The neutral point defect V_Al (site 4 of 4) in Ga4Al4As7Sb (space group Cm) (32-atom supercell, elemental reference states) was studied in r2SCAN (remark: doubtful), where its defect formation enthalpy ΔH_f equals 3.93 eV.